Calculated properties

## zinc-blende AlAs (F-43m), O on As's site next to interstitial H, charge 0, Cs symmetry
DFT (r2SCAN) results
remark: further local modes may be missing
d_min(H–Al) at the defect (64-atom host supercell, 1 k-point): 1.687 Å
mean O–Al distance over 2 neighbors of the defect O atom in a 64-site cell with one k-point: 1.875 Å
total spin magnetic moment: 0 μB

## α-alumina (R-3c, No. 167), pair made of H in an interstitial position and a Cl dopant on an O site, charge 0, C1 symmetry
HSE06 at r²SCAN's lattice results
d_min(H–Al) at the defect (80-atom host supercell, 1 k-point): 1.548 Å